When Sn3SiGe4C8 (No. 42) is calculated with DFT-LDA (remark: doubtful: it includes the strain energy of another functional's geometry), the energy of mixing from SiGeC2 and SnGeC2 in the P-4m2 structure is 4.648 meV/atom.